Calculations on a Ga-on-Ru substitution (Ga_Ru) in AlRu (Pm-3m) with r²SCAN (remark: not checked against measurements) yield a formation energy above that of the most favorable Ga site, at the Ru-rich extreme where the formation energy of a native defect falls to zero of 1.50 eV, a formation energy above that of the most favorable Ga site, at the Al-rich extreme where the formation energy of a native defect falls to zero of 0.00 eV and a formation energy above that of the most favorable Ga site, for chemical potentials at the middle of their allowed range of 0.55 eV. With ωB97X-D3(BJ), we obtain for gaseous AlFI (name: fluoroiodoaluminium) a Hirshfeld charge of the aluminum atom of 0.43 e, a Hirshfeld charge of the fluorine atom of -0.30 e, a Hirshfeld charge of the iodine atom of -0.13 e, a Hirshfeld spin population on the Al atom of 0.77, a Hirshfeld spin population on the F atom of 0.05 and a Hirshfeld spin population on the I atom of 0.18. With PBE0-D3(BJ)//ωB97X-D3(BJ), we obtain for the gas-phase dissociative ionization e⁻ + GeMe2 → GeMe + CH3⁺ + 2 e⁻ (remark: not checked against measurements; a structure keeps a stray imaginary mode) a thermodynamic threshold energy at 0 K of 12.66 eV. Calculations on CH2CHCCH(a) → CH2CHCC(a) + H(a) on the Al-terminated (110) face of Al3Ta with rev-vdW-DF2 (remark: not checked against measurements) yield a reaction energy at infinite separation of the adsorbed species of 0.33 eV.